GFN1-xTB (tight binding) run on ordered Sn₀.₃Ge₀.₄Si₀.₃ (Cm) finished: softest optical mode frequency at q = 0 (negative if unstable) = 32.13 cm^-1
PBEsol run on YAP (YAlO₃), +2% [001] uniaxial strain finished: lattice constant a = 5.297 angstrom, unit-cell parameter b = 7.323 angstrom, c = 5.266 angstrom, ρ = 5.329 g/cc, average nearest-neighbour interatomic distance = 1.977 angstrom, shortest Y–X distance (X in the first shell) = 2.257 angstrom; vs experiment: YAlO3 (orthorhombic, Pnma): density 5.35 g/cm³ (single crystal, undoped); YAlO3 (perovskite, Pnma): a = 3.68 Å (cubic or pseudocubic cell, on the paper's own axes)